amorphous InGaZnO4, O atom (bonded to 1 Ga and 2 Zn; to 2 Ga and 2 Zn without the defect; 1.68 Å from the defect) at interstitial H (charge -1; as a hydroxyl; nearest metals Ga at 2.2 Å, Zn at 2.3 Å, Ga at 2.7 Å, Ga at 2.7 Å and In at 3.0 Å)
functional: r2SCAN
remark: not checked against measurements; a learned potential made the glass; metals trap two of the electrons, and in HSE06 such forms are almost never as stable as charge +1; without the cell's charged background, about 0.2 eV higher per unit of positive charge; with the core hole its sign may differ
O 1s XPS binding energy shift (initial-state approximation) referenced to the mean of all O sites in the defect-free film: -0.17 eV
O 1s BE shift (initial state only, same atom, defective minus pristine): -0.34 eV